First-principles data

r2SCAN+U+rVV10 run on Cl6 Mg2 V1 [C2/m] finished: V quadrupolar coupling constant CQ (absolute value) = 0.293 MHz, position of the highest-frequency peak in the vanadium NQR spectrum = 0.063 MHz